Simulation summary

According to revPBE+D3(BJ), ordered Ge2.5Si0.5N4 in I-4 has a formation energy of -0.16 eV/atom.
At the SevenNet-0 (machine-learned potential) level, Ag3InO2 in Pmma (remark: doubtful: it relaxed to a cell whose proportions differ from the given one's by over 8%) shows a formation energy of -0.25 eV/atom.
According to PET-OMat-S (machine-learned potential), CN2Nb3 in Amm2 has a formation energy of -0.86 eV/atom.
At the DFT (PBEsol) level, F2Ga2HfP4Zr in Imm2 shows a formation energy of -0.99 eV/atom.
According to PBE+D3(BJ), CdI2-type tin diselenide has a formation energy of -0.38 eV/atom. In the lab, it shows a formation enthalpy of -125 kJ/mol (298 K).
At the optB86b-vdW level, Al3B5GaN12Sc3 in P31m (remark: doubtful: it includes the strain energy of another functional's geometry) shows a formation energy of -0.99 eV/atom.
At the PBE+D3(BJ) level, Se4SnTi in P2/m shows a formation energy of -0.68 eV/atom.
According to DFT (PBE), Pd2SSe2Te in P21 (remark: doubtful: it includes the strain energy of another functional's geometry) has a formation energy of -0.22 eV/atom.
At the DFT-LDA level, CaIn2Pd4Sr3 in P1 shows a formation energy of -0.73 eV/atom.
According to DFT (PBE), Cs4HfI12Zr in R-3m (remark: doubtful: it includes the strain energy of another functional's geometry) has a formation energy of -1.71 eV/atom.
At the DFT (PBE) level, Ta3NbSe16I2 in F222 (remark: doubtful: it includes the strain energy of another functional's geometry) shows a formation energy of -0.55 eV/atom.
At the PET-OMAD-S (machine-learned potential) level, SSe2TeW2 in Pm (remark: doubtful: it includes the strain energy of another functional's geometry) shows a formation energy of -0.51 eV/atom.
According to RPBE, AlCdInO4 in R3m (remark: doubtful: it includes the strain energy of another functional's geometry) has a formation energy of -1.71 eV/atom.
According to PET-OMAD-S+D3(BJ) (machine-learned potential), a free-standing 2D crystal of AsCd2I in P3m1 (1-layer) has a formation energy of -0.12 eV/atom.
At the DFT (r2SCAN) level, InGaTeSe in Ima2 shows a formation energy of -0.46 eV/atom.
According to DFT (PBEsol), Cs4F12Pb3Sn in Im-3m has a formation energy of -2.47 eV/atom.
According to optB88-vdW, ordered Al4.5In1.5S7 in Pm (remark: doubtful: it includes the strain energy of another functional's geometry) has a formation energy of -1.02 eV/atom.
At the TPSS level, AlInO3 in Cm (remark: doubtful: it includes the strain energy of another functional's geometry) shows a formation energy of -2.22 eV/atom.
At the PET-OMAD-S (machine-learned potential) level, a free-standing 2D crystal of GaInSSe in R3m (1-layer) (remark: doubtful: it includes the strain energy of another functional's geometry) shows a formation energy of -0.50 eV/atom.
According to PBE+D3(BJ), Br5CdHg3I3 in Pmm2 has a formation energy of -0.68 eV/atom.
At the DFT (r2SCAN) level, Fe2KS3 in Cmcm (remark: doubtful) shows a formation energy of -0.64 eV/atom.
According to DFT (PBEsol), Fe3Co2Al in P4/mmm has a formation energy of -0.10 eV/atom.
According to DFT-LDA, CaGeSi in R3m (remark: doubtful: it includes the strain energy of another functional's geometry) has a formation energy of -0.48 eV/atom.
At the DFT (r2SCAN) level, Hg2Mg3S2Te3 in Cm (remark: doubtful: it includes the strain energy of another functional's geometry) shows a formation energy of -0.79 eV/atom.